r2SCAN meta-GGA predicts that the (111) surface of Nb5Ge3 in I4/mcm has a work function φ of 4.18 eV. r²SCAN+rVV10 gives the (001) face of orthorhombic Ga2Rb3As2 in Immm, no. 71 a work function φ of 1.32 eV. r2SCAN meta-GGA predicts that the (11-21) surface of YNi3Si2 in P6/mmm has a work function φ of 4.04 eV. r2SCAN meta-GGA predicts that the (210) face of cubic RhBaP in P2_13, no. 198 has a work function φ of 3.05 eV. r2SCAN meta-GGA gives the (213) face of tetragonal SnBa4Sb in I4_1/amd, no. 141 a work function φ of 2.17 eV. r2SCAN meta-GGA gives the (150) face of orthorhombic Ga4CuCa in Cmcm, no. 63 a work function φ of 3.91 eV. r2SCAN meta-GGA gives the (103) face of tetragonal PdHf2 in I4/mmm, no. 139 a work function φ of 4.04 eV. r2SCAN meta-GGA gives the (110) face of B2 RhY in Pm-3m, no. 221 a work function φ of 3.59 eV. r2SCAN meta-GGA gives the (130) face of orthorhombic GaNb4C2 in Cmcm, no. 63 a work function φ of 4.27 eV. r2SCAN meta-GGA predicts that the (151) face of orthorhombic Pd4Mn in Cmmm, no. 65 has a work function φ of 4.84 eV. r2SCAN meta-GGA gives the (001) face of orthorhombic Pd6MnMg2 in Pnma, no. 62 a work function φ of 4.13 eV. r2SCAN meta-GGA predicts that the (114) surface of KMnTe2 in I-4m2 has a work function φ of 4.44 eV. r2SCAN meta-GGA gives the (01-18) face of rhombohedral Y4N3 in R-3m, no. 166 a work function φ of 2.35 eV. r2SCAN meta-GGA predicts that the (201) surface of SrAg4Cd in Cmmm has a work function φ of 3.48 eV. r2SCAN meta-GGA gives the (113) face of orthorhombic Rh14Sr5B10 in Fmmm, no. 69 a work function φ of 3.11 eV. r2SCAN meta-GGA gives the (121) face of orthorhombic Ru6Zr5Mg in Immm, no. 71 a work function φ of 3.70 eV.